We ran r²SCAN with semicore states on an O atom (bonded to 1 In and 3 Zn at 1.98 to 2.12 Å) in InGaZnO$_4$ in a low-density amorphous state at 4.75 g/cm³ (defect-free, quenched sample 5) (remark: such values missed their lab check; a learned potential made the glass) and found that its ¹⁷O C_Q is -3.13 MHz.